DFT results

LAK + Landauer transport run on the hcp Re(0001) / fcc Ir(111) junction, listed from the bottom up, strained by up to 0.7%, close-packed rows parallel (remark: the same calculation in r2SCAN missed its lab check; an idealized interface) finished: resistance-area product = 0.926 fΩ m², 1 − T̄ for electrons incident from the lower Re (T̄ = mean transmission probability) = 56.5 %, mean electron reflection probability for incidence from the upper Ir = 64.1 %, ballistic Landauer conductance per unit area = 0.6512 ×10¹⁵ S/m²
DD-PBE0 on HSE06 geometries run on alpha-quartz SiO2 [P3221], B on Si's site next to interstitial Cu, charge -1, spin 1/2, about C2 symmetry, nucleus: O with 2 Si at 1.59 to 1.65 Å, 3.57 Å from the atom with the most spin, mean of 2 alike (remark: this charge is never the stable one) finished: Fermi contact hyperfine coupling a_iso of ¹⁷O = -10.6 MHz, ¹⁷O dipolar hyperfine coupling T (A∥ = a_iso + 2T) = -1.89 MHz, ¹⁷O quadrupolar coupling constant CQ = -5.57 MHz, Voronoi atomic spin population ρ = 0.012 electrons
ωB97X-D3(BJ) run on product complex of the vapor-phase ligand redistribution HfF4 + Al(CH3)3 → Hf(CH3)F3 + Al(CH3)2F, singlet finished: relative entropy at 298 K and 1 bar (vs. separated reactants) = -158.2 J/(mol K), bond length d_F–Al of the additional bond between the two reacting species = 1.83 Å, MBO(F–Al) for the additional bond between reactants 1 and 2 = 0.56, overall charge on the first reactant's atoms by Hirshfeld (stockholder) partitioning = -0.05 e
rev-vdW-DF2 run on reaction Mo((CH3)3CN)2(N(CH3)2)2* → Mo(CH3C(CH2)(CH3)N)((CH3)3CN)(N(CH3)2)2* + H* on Si-terminated hexagonal MoSi2(10-11) (remark: a lower path, on which other bonds change too, may exist) finished: C-H bond length in the transition state (breaking bond) = 1.41 Å, modulus of the imaginary harmonic frequency of the transition structure on a rigid slab = 1220 1/cm, net Bader charge of the adsorbate at the transition state = -2.33 e, ΔZPE‡ (forward) = -0.25 eV